Calculated properties

formula	symmetry	system	lab value	functional	remark	result
TiMoSi2	Pmn21	(100) surface, 3.9 Å film	-	DFT (PBE)	-	density of states within about 0.2 eV of the Fermi energy 0.853 states/eV per atom
PdHfSi	-	(001) film, about 11 Å thick, with Pb for the outermost Si	-	WC	-	density of states within about 0.2 eV of the Fermi energy 0.536 states/eV per atom
L10 ZnNi(110) surface	-	7.7 Å film	-	DFT (PBE)	-	density of states within about 0.2 eV of the Fermi energy 0.473 states/eV per atom
γ-CuTi-type AgZr(110) surface	-	7.3 Å film	-	r2SCAN meta-GGA	-	density of states within about 0.2 eV of the Fermi energy 0.857 states/eV per atom
GaInPSb	#156	-	-	DFT (PBEsol)	-	density of states within about 0.2 eV of the Fermi energy 0.175 states/eV per atom
L12 Ni₃Pd(111) surface	-	6.3 Å film	-	AM05	-	density of states within about 0.2 eV of the Fermi energy 2.076 states/eV per atom; spin polarisation of the electronic states near the Fermi level -77.99 %; maximum atom-resolved spin moment 0.778 μ_B
radium (Ra)	-	(110) film, about 11 Å thick	-	DFT-LDA	-	density of states within about 0.2 eV of the Fermi energy 0.968 states/eV per atom
4H-niobium diselenide	#187	sheet, 2 layers	-	r2SCAN meta-GGA	-	density of states within about 0.2 eV of the Fermi energy 0.841 states/eV per atom
Sn₂IrCuIn₂(112̄0) surface	#166	6.7 Å film	-	DFT-LDA	doubtful	density of states within about 0.2 eV of the Fermi energy 0.464 states/eV per atom
AlMn₂Y₂Sb	#38	-	-	r2SCAN meta-GGA	-	density of states within about 0.2 eV of the Fermi energy 0.511 states/eV per atom; spin polarisation of the electronic states near the Fermi level -28.94 %; maximum atom-resolved spin moment 3.618 μ_B
Cu₅W(101̄0) surface	#182	7.7 Å film	-	SCAN	-	density of states within about 0.2 eV of the Fermi energy 0.700 states/eV per atom
IrNbSi(001) surface	#62	7.3 Å film	-	DFT (PBEsol)	-	density of states within about 0.2 eV of the Fermi energy 0.753 states/eV per atom
tetragonal iron telluride	#129	-	ordered moment = 2 μB (for Fe)	rev-vdW-DF2	-	density of states within about 0.2 eV of the Fermi energy 0.723 states/eV per atom; Fermi-surface average of v_F 2.891 10⁵ m/s; spin polarisation of the electronic states near the Fermi level 15.50 %; maximum atom-resolved spin moment 1.981 μ_B
C49 HfSi2	Cmcm	(001) surface, 3.7 Å film	-	PW91	-	density of states within about 0.2 eV of the Fermi energy 0.614 states/eV per atom
molybdenum diarsenide (MoAs₂)	#139	-	-	DFT (PBEsol)	-	density of states within about 0.2 eV of the Fermi energy 0.686 states/eV per atom; Fermi-surface average of v_F 5.598 10⁵ m/s
bcc indium(001) surface	-	11.4 Å film	-	r2SCAN meta-GGA	doubtful	density of states within about 0.2 eV of the Fermi energy 0.514 states/eV per atom